Calculated properties

According to SevenNet-0 (machine-learned potential), Ba₃TaTi₂O₉ in P3̄m1 has a Hill-averaged shear modulus GH of 79.19 GPa, a polycrystalline Young's modulus (Hill) of 201.2 GPa, a largest normal-mode wavenumber at the simulation cell's Brillouin-zone center of 646.9 cm^-1, an E_mix (ref. BaTiO₃ and BaTaO₃, both Pm3̄m) of -44.05 meV per atom, a Voigt-Reuss-Hill Poisson ratio ν_VRH of 0.270 and a polycrystalline longitudinal sound velocity of 6.085 km/s.
According to PET-MAD-S 1.6 (machine-learned potential), Sr₄Pt₄InGaSn₆ in P1 has a Hill-averaged shear modulus GH of 24.89 GPa, a polycrystalline Young's modulus (Hill) of 65.03 GPa, a largest normal-mode wavenumber at the simulation cell's Brillouin-zone center of 171.3 cm^-1, an E_mix (ref. Sr₂Pt₂InSn₃ and Sr₂Pt₂GaSn₃, both Cm) of 2.128 meV per atom, a Voigt-Reuss-Hill Poisson ratio ν_VRH of 0.306 and a polycrystalline longitudinal sound velocity of 3.242 km/s.
At the PET-OMAD-S (machine-learned potential) level, Au₃Ag₂In in P2/m (remark: doubtful) shows a Hill-averaged shear modulus GH of 18.83 GPa, a polycrystalline Young's modulus (Hill) of 53.66 GPa, a Voigt-Reuss-Hill Poisson ratio ν_VRH of 0.425, a polycrystalline longitudinal sound velocity of 3.150 km/s, a polycrystalline shear wave velocity of 1.137 km/s and an elastic Debye temperature θD of 148.1 K.
According to DFT-r2SCAN, K₄NaLiB₂P₄ in Cm has a Hill-averaged shear modulus GH of 10.82 GPa, a polycrystalline Young's modulus (Hill) of 28.06 GPa, an E_mix (ref. K₂NaBP₂ and K₂LiBP₂, both C2/m) of 4.235 meV per atom, a Voigt-Reuss-Hill Poisson ratio ν_VRH of 0.297, a polycrystalline longitudinal sound velocity of 4.585 km/s and a polycrystalline shear wave velocity of 2.465 km/s.
According to DFT-PBEsol, V₂WB₆ in P6/mmm has a Hill-averaged shear modulus GH of 213.3 GPa, a polycrystalline Young's modulus (Hill) of 522.0 GPa, an elastic constant C11 of 655.0 GPa, an elastic constant C12 of 148.5 GPa, an elastic constant C13 of 190.4 GPa and an elastic constant C33 of 481.6 GPa.
At the MACE-MPA-0 (machine-learned potential) level, HfTiCrIr in I4/mmm shows a Hill-averaged shear modulus GH of 59.63 GPa, a polycrystalline Young's modulus (Hill) of 159.1 GPa, a largest normal-mode wavenumber at the simulation cell's Brillouin-zone center of 252.1 cm^-1, an E_mix (ref. Hf₂CrIr and Ti₂CrIr, both P4/mmm) of 46.87 meV per atom, a Voigt-Reuss-Hill Poisson ratio ν_VRH of 0.334 and a polycrystalline longitudinal sound velocity of 4.390 km/s.
At the MACE-MPA-0 (machine-learned potential) level, Mg₂PtSn in P4/mmm shows a Hill-averaged shear modulus GH of 19.29 GPa, a polycrystalline Young's modulus (Hill) of 52.30 GPa, an elastic constant C11 of 89.73 GPa, an elastic constant C12 of 43.83 GPa, an elastic constant C13 of 51.26 GPa and an elastic constant C33 of 72.00 GPa.
According to SevenNet-0 (machine-learned potential), TaNbW₂Ru₄Co₈ in I4mm has a Hill-averaged shear modulus GH of 60.35 GPa, a polycrystalline Young's modulus (Hill) of 168.2 GPa, a largest normal-mode wavenumber at the simulation cell's Brillouin-zone center of 258.5 cm^-1, an E_mix (ref. TaWRu₂Co₄ and NbWRu₂Co₄, both P4mm) of -0.189 meV per atom, a Voigt-Reuss-Hill Poisson ratio ν_VRH of 0.394 and a polycrystalline longitudinal sound velocity of 5.327 km/s.
At the PET-OMat-S (machine-learned potential) level, Sc₄HfPd₅ in P4/mmm shows a Hill-averaged shear modulus GH of 33.50 GPa, a polycrystalline Young's modulus (Hill) of 91.31 GPa, an elastic constant C11 of 140.8 GPa, an elastic constant C12 of 98.20 GPa, an elastic constant C13 of 95.32 GPa and an elastic constant C33 of 139.4 GPa.
According to SevenNet-0 (machine-learned potential), Zr₃PtNi₂Zn₃ in P6̄2m has a Hill-averaged shear modulus GH of 21.69 GPa, a polycrystalline Young's modulus (Hill) of 61.87 GPa, an elastic constant C11 of 171.5 GPa, an elastic constant C12 of 132.9 GPa, an elastic constant C13 of 128.8 GPa and an elastic constant C33 of 146.7 GPa.
At the PET-OMat-S (machine-learned potential) level, Hf₆ZrNbN₈ in C2 shows a Hill-averaged shear modulus GH of 129.0 GPa, a polycrystalline Young's modulus (Hill) of 331.1 GPa, a largest normal-mode wavenumber at the simulation cell's Brillouin-zone center of 526.1 cm^-1, an E_mix (ref. Hf₃NbN₄ and Hf₃ZrN₄, both C2/c) of -1.399 meV per atom, a Voigt-Reuss-Hill Poisson ratio ν_VRH of 0.283 and a polycrystalline longitudinal sound velocity of 5.918 km/s.
According to PET-MAD-S 1.6 (machine-learned potential), TiTa₂Si₆ in C222 has a Hill-averaged shear modulus GH of 133.5 GPa, a polycrystalline Young's modulus (Hill) of 310.9 GPa, a largest normal-mode wavenumber at the simulation cell's Brillouin-zone center of 385.3 cm^-1, a Voigt-Reuss-Hill Poisson ratio ν_VRH of 0.165, a polycrystalline longitudinal sound velocity of 6.630 km/s and a polycrystalline shear wave velocity of 4.200 km/s.